Fe2SnSe5 (P-1) (no spin) was studied in r2SCAN+rVV10, where its cell volume per atom equals 19 A^3/atom.
orthorhombic Se5Ti (010) (Cmcm) was studied in r2SCAN+rVV10, where its ionization energy equals 4.9 eV.
Sr3PbN (Pm-3m) was studied in r²SCAN, where its magnetic moment equals 0.1 μ_B/atom.
tetragonal N2Nb3O4 (P4_2/n) was studied in r²SCAN, where its maximum local moment m_max equals 0.20 μ_B, its magnetization equals 0.00 T and its magnetic energy difference ΔE = E_other − E_FM (lowest-energy other order) equals -2 meV per magnetic atom.
Within r2SCAN+rVV10, hexagonal As3Ti3V2 (11-22) (P6_3/mcm) is found to have a surface energy σ of 1.7 J m-2.
Within r²SCAN, trigonal CKO2Zr2 (P-3m1) is found to have a magnetic moment of 0.0 μ_B/atom.
Within r²SCAN, orthorhombic ordered Rb2SrTa1.5Nb0.5O7 (Amm2) is found to have a G of 53 GPa and a Young's modulus (Y) of 133 GPa.
rhombohedral Ag17Ca2 (R-3m) was studied in r²SCAN, where its ΔE_f equals -0.1 eV/atom.